We ran MACE-MPA-0 (machine-learned potential) on Li2Ba2BiSb [Imma, No. 74] (-1% (001) biaxial strain) and found that its strain energy is 1.248 meV/atom and its average in-plane stress (tensile positive) is -0.631 GPa.